According to r²SCAN, cubic ClMg16S15(321) surface (I-43m, no. 217) has a surface energy σ of 0.72 J/m^2.
According to RPA, on RPBE's structures, the (001) surface of Ca2Ni6As5 (I4/mmm) has a CO adsorption energy (RPA) of -1.00 eV.
At the r2SCAN+rVV10 level, orthorhombic Sn2Te3 (Pnma, no. 62) shows an average volume per atom of 32.8 Å³/atom.
At the r²SCAN level, hexagonal Fe12P7Zr2(10-10) surface (P-6, no. 174) shows an adsorption energy of intact H2 (r²SCAN) of -0.43 eV.
According to r²SCAN, tetragonal MgRu3V2 (P4/mmm, no. 123) has a formation energy per atom of -0.36 eV per atom.
At the r2SCAN+rVV10 level, cubic caesium potassium antimonide shows an average volume per atom of 39.0 Å³/atom.
According to r²SCAN, orthorhombic ordered ScSe0.75S0.25 (Cmmm, no. 65) (remark: metallic, and in good metals electrons carry most of the heat) has a carrier thermal conductivity at 300 K according to the Wiedemann–Franz law of 12.00 W m⁻¹ K⁻¹, a mean sound velocity (Debye average) of 3.42 km s⁻¹, a maximum sound velocity over all directions of 6.61 km s⁻¹, a slowest speed of sound in any crystal direction of 2.42 km s⁻¹, a Z_ac (polycrystalline) of 26.9 MRayl and a κ_min (Cahill, 300 K) of 0.82 W m⁻¹ K⁻¹.
At the r²SCAN level, tetragonal AgInS4Si (I-4, no. 82) shows a net magnetization of 0.00 μ_B/atom.
According to r2SCAN+rVV10, La10Se19 (P42/n) has an average volume per atom of 26.4 Å³/atom.
According to r²SCAN, tetragonal Ir17Mg36Ru (P4/mmm, no. 123) has a shear modulus of 54 GPa and a Young modulus of 134 GPa.
At the r2SCAN+rVV10 level, orthorhombic CdMg2Te3 (Cmc21, no. 36) shows a mass density of 4.45 g/cm3 and a cohesion energy of 2.92 eV per atom.
According to r2SCAN+U, orthorhombic O4SnTi(010) surface (Cmmm, no. 65) has an ionisation energy of 7.44 eV.